Computed values

NiAg3Cu4 in P2/m by HSE06 hybrid DFT -> calculated band gap Eg 0.00 eV
Mo5Co in Cmmm by MACE-MPA-0 (machine-learned potential) -> polycrystalline shear modulus in the Voigt-Reuss-Hill approximation 76.37 GPa, Young's modulus (Voigt–Reuss–Hill average) 208.8 GPa, ν (Hill average) 0.367, polycrystalline longitudinal elastic wave velocity vl 6.030 km s⁻¹, S-wave velocity of the polycrystalline material 2.765 km s⁻¹, Debye temperature ΘD from the average sound velocity 376.8 K
NiIn2AlO6 in R3 by DFT-LDA -> magnetic moment 0.10 μ_B/atom
Ca3Sc3Ge2TaO14 in P321 by HSE06 hybrid DFT -> density ρ 4.315 g/cm3, average nearest-neighbor distance ⟨dNN⟩ 1.933 Å, unit cell dimension a 8.275 Å, lattice constant c 5.226 Å, average distance from the Ge site to its 4 nearest neighbors 1.755 Å
C12H16CdN2O8 in C2/m, under 1.5 GPa by mBEEF -> calculated direct gap Eg,dir 3.839 eV
Ba2Cu2Cd2Te5 in P1, under 1.5 GPa by r2SCAN meta-GGA -> electron effective mass m* 0.36 m0
HfVO4 in C2/m, biaxially strained by +2.4% in the (001) plane by PET-OMat-S (machine-learned potential) -> E_strain 13.07 meV per atom, average in-plane stress (tensile positive) 6.203 GPa
Fe5Tl in P4/mmm by HSE06 hybrid DFT -> calculated band gap Eg 0.00 eV
Nb2TiTa2C5 in R3m, under 8 GPa by r2SCAN meta-GGA -> average volume per atom 10.7 A^3/atom
YLuK2F8 in P4/mmm by DFT (PBEsol) -> density ρ 4.649 g/cm3, average nearest-neighbor distance ⟨dNN⟩ 2.329 Å, unit cell dimension a 3.789 Å, lattice constant c 24.58 Å, average distance from the Y site to its 8 nearest neighbors 2.274 Å
Sc4CSeS2 in P-1 by r2SCAN meta-GGA -> average volume per atom 17.1 A^3/atom
SiZrGe2O8 in P-42m by r2SCAN meta-GGA -> density ρ 5.462 g/cm3, average nearest-neighbor distance ⟨dNN⟩ 1.769 Å, unit cell dimension a 4.624 Å, lattice constant c 5.581 Å, average distance from the Si site to its 4 nearest neighbors 1.645 Å